crystal; space group; system; method; remark; result
YTa₂Ni₉; R-3m; neutral vacant Ni site (VNi) (10-fold site), 36-atom supercell; HSE06 hybrid DFT; -; density of electronic states g(E) within roughly 0.4 eV on either side of the Fermi level 0.594 states/eV per atom
Sr2Au3Al4Sb; P-4m2; neutral Sr vacancy, 30-atom cell; HSE06 hybrid DFT; -; density of electronic states g(E) within roughly 0.4 eV on either side of the Fermi level 0.359 states/eV per atom
NiCu₃; C2/m; neutral vacant Cu site (VCu) (site 3 of 3), 32-atom supercell; r2SCAN meta-GGA; -; density of electronic states g(E) within roughly 0.4 eV on either side of the Fermi level 0.536 states/eV per atom
Mo₃Ga₄; Immm; -; HSE06 hybrid DFT; -; density of electronic states g(E) within roughly 0.4 eV on either side of the Fermi level 0.397 states/eV per atom
Ca₃Mg₇Zn₂; R-3m; Au substituting for Zn (AuZn), 1 of 8 replaced; r2SCAN+SOC; -; density of electronic states g(E) within roughly 0.4 eV on either side of the Fermi level 0.549 states/eV per atom
Sc₅SnBi₄; I4/m; Ag substituting for Bi (AgBi), 1 of 12 replaced; HSE06 hybrid DFT; -; density of electronic states g(E) within roughly 0.4 eV on either side of the Fermi level 0.220 states/eV per atom
gamma-TiAl; P4/mmm; Rh substituting for Ti, 1 in 16; SG4; -; density of electronic states g(E) within roughly 0.4 eV on either side of the Fermi level 0.897 states/eV per atom
Ca₂Ag₃Ga₄Al; P-4m2; -; r2SCAN+rVV10; -; density of electronic states g(E) within roughly 0.4 eV on either side of the Fermi level 0.406 states/eV per atom
Zr₄As₃; I-43d; neutral vacant Zr site (VZr), 28-atom supercell; DFT-LDA; -; density of electronic states g(E) within roughly 0.4 eV on either side of the Fermi level 0.584 states/eV per atom
La₄Ni₃Sb₈; Fmm2; -; optB88-vdW; -; density of electronic states g(E) within roughly 0.4 eV on either side of the Fermi level 0.557 states/eV per atom
Y₅Te; P4/mmm; P substituting for Te (PTe), 1 of 4 replaced; optB88-vdW; -; density of electronic states g(E) within roughly 0.4 eV on either side of the Fermi level 1.373 states/eV per atom
SrTiSn3; P63/mmc; V substituting for Ti, 1 in 6; r2SCAN+SOC; -; density of electronic states g(E) within roughly 0.4 eV on either side of the Fermi level 0.517 states/eV per atom
ZrTi5Sn2; Pmm2; -; r2SCAN meta-GGA; -; "density of electronic states g(E) within roughly 0.4 eV on either side of the Fermi level 0.999 states/eV per atom; energy relative to the composition-weighted average of Ti₃Sn and Zr₃Sn in their Pmmn forms 27.80 meV per atom"
La2Ir4GaSi3; C222; -; HSE06 hybrid DFT; -; density of electronic states g(E) within roughly 0.4 eV on either side of the Fermi level 0.451 states/eV per atom
Pb₂UCoO₆; Fm-3m; -; r2SCAN meta-GGA; doubtful; "density of electronic states g(E) within roughly 0.4 eV on either side of the Fermi level 0.539 states/eV per atom; degree of spin polarisation around E_F -59.35 %"
SrMg₂PtIn; I4mm; neutral vacant Sr site (VSr), 25-atom supercell; r2SCAN meta-GGA; -; density of electronic states g(E) within roughly 0.4 eV on either side of the Fermi level 0.447 states/eV per atom